Computed values

DFT-LDA gives Au2AgNiIn2 (P-4m2) a density of states within about 0.2 eV of the Fermi level of 0.519 states/eV per atom. WC gives Zn2SeTe (Pmmn) (remark: doubtful: it includes the strain energy of another functional's geometry) an energy of formation of -0.27 eV/atom. DFT-LDA predicts that Ca2AuCuP2 (P-6m2) has an energy of formation of -0.92 eV/atom. HSE06 hybrid DFT gives TiAl4 (R-3m) an energy of formation of -0.12 eV/atom.